{"formula": "interface of AlGaN (Al fraction 0.375) with GaN on Al0.0625Ga0.9375N(0001)", "xc": "HSE06+SOC", "E_c(GaN) - E_c(Al0.375Ga0.625N) [eV]": -0.423, "calculated bandgap of Al0.375Ga0.625N [eV]": 3.91, "calculated bandgap of GaN [eV]": 3.23}
{"formula": "SiGe(110) with a Sr5Ge3 overlayer", "xc": "r²SCAN", "interface energy [J/m^2]": 0.463}
{"formula": "cubic RbCl(100) on a tetragonal Ba3SiO5(001) substrate", "xc": "r2SCAN+rVV10 with HSE06 band edges", "E_v(RbCl) - E_v(Ba3SiO5) [eV]": -3.32, "E_c(RbCl) - E_c(Ba3SiO5) [eV]": -1.97}
{"formula": "cubic KMgF3(100) on a tetragonal AgAuF4(100) substrate", "xc": "r2SCAN+rVV10 with HSE06 band edges", "E_v(KMgF3) - E_v(AgAuF4) [eV]": -1.99, "E_c(KMgF3) - E_c(AgAuF4) [eV]": 5.50}
{"formula": "InAlP2(001) with a Sb overlayer", "xc": "r²SCAN", "interface energy [J/m^2]": 0.628}
{"formula": "Ni(111) on CaZrO3(001) (orthorhombic perovskite structure)", "xc": "r2SCAN+rVV10", "separation between the metal and substrate slabs [Å]": 1.72}
{"formula": "Fm-3m CdO(100) on Pca21 ZrO2(100)", "xc": "r2SCAN+rVV10 with HSE06 band edges", "E_v(CdO) - E_v(ZrO2) [eV]": 0.919, "E_c(CdO) - E_c(ZrO2) [eV]": -3.70}
{"formula": "bcc W(111)/trigonal La2O3(0001) interface", "xc": "r2SCAN+rVV10", "remark": "this method failed a lab check: work of separation", "work per unit area to separate the interface into two free surfaces [J/m^2]": 1.91}
{"formula": "hexagonal AlN(0001)B/hexagonal ZnO(0001)A interface, coincidence cell 3", "xc": "r2SCAN+rVV10", "work per unit area to separate the interface into two free surfaces [J/m^2]": 4.74, "shortest interatomic distance across the interface [Å]": 1.81, "interface dipole [eV]": 0.0554}
{"formula": "β-PbF2(110) on an orthorhombic PbBi2S4(001) substrate", "xc": "r2SCAN+rVV10 with HSE06 band edges", "E_v(PbF2) - E_v(PbBi2S4) [eV]": -2.23, "E_c(PbF2) - E_c(PbBi2S4) [eV]": 1.92}
{"formula": "Nb(110)/HfO2(100) (polar orthorhombic hafnia type)", "xc": "r2SCAN+rVV10 with HSE06 band edges", "n-type Schottky barrier height [eV]": 1.73}
{"formula": "tetragonal TiAlN2(001) [rock salt (100)]/cubic KZnF3(110) interface, coincidence cell 3", "xc": "r2SCAN+rVV10", "remark": "this method failed a lab check: work of separation", "work per unit area to separate the interface into two free surfaces [J/m^2]": 1.41}